| formula | case | method | remark | result |
|---|---|---|---|---|
| Mo(N(CH3)2)4 adsorbed on Mo(110) precovered with 11.4 Si per nm² | 1.75 nm² cell | rev-vdW-DF2 | includes a transfer of charge that depends on the cell, and is probably overstated | length of the longest Mo-N bond within the adsorbed species 1.95 angstrom; internal C-N bond length of the adsorbate 1.46 angstrom |
| Mo(CH3NCH2)(N(CH3)2)3 adsorbed on Si-terminated Mo3Si(110) | - | rev-vdW-DF2 | - | length of the longest Mo-N bond within the adsorbed species 2.32 angstrom |
| Mo((CH3)3CN)2(CH3NCH2)(N(CH3)2) adsorbed on Si-terminated Mo5Si3(110) | - | rev-vdW-DF2 | - | length of the longest Mo-N bond within the adsorbed species 2.30 angstrom; length of the longest C-N bond within the adsorbed species 1.53 angstrom; length of the longest C-C bond within the adsorbed species 1.54 angstrom |